GAM predicts that monoclinic BaSr₅SPo₃Te₂ (space group Cm, #8) has a hole mass (harmonic mean over directions) of 0.369 m_e.

r2SCAN+D3(BJ) predicts that NbTe2 (space group R3m) has a computed band gap of 0.00 eV. In experiments on NbTe2 (C2/m), the band gap is 0 eV (a metal, no gap).

r²SCAN gives monoclinic ZnCd₂Se₃ (space group Cc, #9) a mean distance from the Zn site to its 4 nearest neighbours of 2.465 Å.

HSE06+D3 predicts that MgTe (space group R-3m) (+2% uniaxial strain along [11-20], other dimensions held) (remark: without LO-TO splitting) has a top optical phonon of 251 cm⁻¹.